Simulation summary

1. reaction AlH2(iPr-amd)* → AlH2* + iPr-amd* on Al/Ni-terminated NiAl(110), iPr-amd: N,N'-diisopropylacetamidinate: harmonic transition-state theory on r2SCAN+rVV10//rev-vdW-DF2 (remark: the same calculation in rev-vdW-DF2 missed its lab check on barriers; a much lower path may exist; further bonds break past the saddle) log10 of the forward rate constant in s⁻¹ (200 °C) -21.2, log10 of the forward rate constant in s⁻¹ (300 °C) -15.3, log10 of the forward rate constant in s⁻¹ (400 °C) -11.2, log10 of the backward rate constant in s⁻¹ (300 °C, per site at unit coverages) -6.0, log10 of the reaction probability per collision from the gas (300 °C) -10.1
2. SiHI3* → SiHI2* + I* on the Si-terminated Mo3Si(110) surface: harmonic transition-state theory on optB88-vdW//rev-vdW-DF2 (remark: the same calculation in rev-vdW-DF2 missed its lab check on barriers; it probably has a faster way to split) log10 of the forward rate constant in s⁻¹ (200 °C) 9.1, log10 of the forward rate constant in s⁻¹ (300 °C) 9.7, log10 of the forward rate constant in s⁻¹ (400 °C) 10.1, log10 of the backward rate constant in s⁻¹ (300 °C, per site at unit coverages) 5.7, log10 of the reaction probability per collision from the gas (300 °C) 0.0
3. Al(CH3)F* → Al(CH3)* + F* on the Al-terminated RuAl(100) surface: harmonic transition-state theory on r2SCAN+rVV10//rev-vdW-DF2 (remark: the same calculation in rev-vdW-DF2 missed its lab check on barriers) log10 of the forward rate constant in s⁻¹ (200 °C) 0.7, log10 of the forward rate constant in s⁻¹ (300 °C) 2.7, log10 of the forward rate constant in s⁻¹ (400 °C) 4.2, log10 of the backward rate constant in s⁻¹ (300 °C, per site at unit coverages) 10.6
4. reaction Ir(acac)* + H* → Ir* + Hacac* on Ir(111), Hacac: acetylacetone (enol), acac: acetylacetonate: harmonic transition-state theory on r2SCAN+rVV10//rev-vdW-DF2 (remark: the same calculation in rev-vdW-DF2 missed its lab check on barriers; only an estimate, as no saddle converged) log10 of the forward rate constant in s⁻¹ (200 °C, per site at unit coverages) -4.7, log10 of the forward rate constant in s⁻¹ (300 °C, per site at unit coverages) -1.5, log10 of the forward rate constant in s⁻¹ (400 °C, per site at unit coverages) 0.9, log10 of the backward rate constant in s⁻¹ (300 °C, per site at unit coverages) 6.0
5. reaction Ti(N(CH3)2)(Cp)* → Ti(Cp)* + N(CH3)2* on Si-terminated C49-TiSi2(021) (axes a < c < b): harmonic transition-state theory on rev-vdW-DF2 (remark: this method missed its lab check on barriers; no saddle was found on the path) log10 of the forward rate constant in s⁻¹ (200 °C) 11.8, log10 of the forward rate constant in s⁻¹ (300 °C) 12.2, log10 of the forward rate constant in s⁻¹ (400 °C) 12.6, log10 of the backward rate constant in s⁻¹ (300 °C, per site at unit coverages) 4.4
6. reaction Rh(acac)(CO)* → Rh(acac)* + CO* on Rh(211), acac: acetylacetonate: harmonic transition-state theory on optB88-vdW//rev-vdW-DF2 (remark: the same calculation in rev-vdW-DF2 missed its lab check on barriers) log10 of the forward rate constant in s⁻¹ (200 °C) 8.1, log10 of the forward rate constant in s⁻¹ (300 °C) 8.8, log10 of the forward rate constant in s⁻¹ (400 °C) 9.3, log10 of the backward rate constant in s⁻¹ (300 °C, per site at unit coverages) 8.0
7. loss of one H atom from adsorbed CH3C(CH)OH to the Ru(10-15) surface, leaving CH3C(CH)O* and H*: harmonic transition-state theory on RPBE//rev-vdW-DF2 log10 of the forward rate constant in s⁻¹ (200 °C) 8.8, log10 of the forward rate constant in s⁻¹ (300 °C) 9.6, log10 of the forward rate constant in s⁻¹ (400 °C) 10.2, log10 of the backward rate constant in s⁻¹ (300 °C, per site at unit coverages) 4.2
8. splitting of surface-bound SiI3OC(CH3)(CHC(CH3)(O)) into acac* and SiI3* on the Co/Si-terminated (100) facet of CoSi, acac: acetylacetonate: harmonic transition-state theory on r2SCAN+rVV10//rev-vdW-DF2 (remark: the same calculation in rev-vdW-DF2 missed its lab check on barriers; a lower, chelated state may have been missed; only an estimate, as no saddle converged; the slab's lower magnetic state isn't used; further bonds break past the saddle) log10 of the forward rate constant in s⁻¹ (200 °C) 6.4, log10 of the forward rate constant in s⁻¹ (300 °C) 7.8, log10 of the forward rate constant in s⁻¹ (400 °C) 8.7
9. Br loss from Ta(NH2)Br3* to give Ta(NH2)Br2* and Br* on the N-terminated (10-11) facet of epsilon-TaN: harmonic transition-state theory on optB88-vdW//rev-vdW-DF2 (remark: the same calculation in rev-vdW-DF2 missed its lab check on barriers; no saddle, as the path falls straight to the products) log10 of the forward rate constant in s⁻¹ (200 °C) 12.7, log10 of the forward rate constant in s⁻¹ (300 °C) 12.7, log10 of the forward rate constant in s⁻¹ (400 °C) 12.6, log10 of the backward rate constant in s⁻¹ (300 °C, per site at unit coverages) 6.8
10. surface reaction OH(ads) → H(ads) + O(ads) on Mo(321): harmonic transition-state theory on r2SCAN+rVV10//rev-vdW-DF2 (remark: the same calculation in rev-vdW-DF2 missed its lab check on barriers) log10 of the forward rate constant in s⁻¹ (200 °C) 4.9, log10 of the forward rate constant in s⁻¹ (300 °C) 6.3, log10 of the forward rate constant in s⁻¹ (400 °C) 7.3, log10 of the backward rate constant in s⁻¹ (300 °C, per site at unit coverages) -1.8
11. reaction MoO2Cl2* + SiH3* → MoO2Cl* + SiH3Cl* on Mo/Si-terminated tetragonal MoSi2(110): harmonic transition-state theory on RPBE//rev-vdW-DF2 log10 of the forward rate constant in s⁻¹ (200 °C, per site at unit coverages) 7.3, log10 of the forward rate constant in s⁻¹ (300 °C, per site at unit coverages) 8.4, log10 of the forward rate constant in s⁻¹ (400 °C, per site at unit coverages) 9.2, log10 of the backward rate constant in s⁻¹ (300 °C, per site at unit coverages) 8.4
12. elementary step Ta(CO)4* + * → Ta(CO)3* + CO* on Al-terminated Al3Ta(110): harmonic transition-state theory on optB88-vdW//rev-vdW-DF2 (remark: the same calculation in rev-vdW-DF2 missed its lab check on barriers) log10 of the forward rate constant in s⁻¹ (200 °C) 7.9, log10 of the forward rate constant in s⁻¹ (300 °C) 8.8, log10 of the forward rate constant in s⁻¹ (400 °C) 9.5, log10 of the backward rate constant in s⁻¹ (300 °C, per site at unit coverages) 9.7